GGA-PBEsol predicts that Ni4PdSc5 in P4/mmm, No. 123 has a lowest optical phonon at the zone centre (negative if imaginary) of 56.89 cm⁻¹.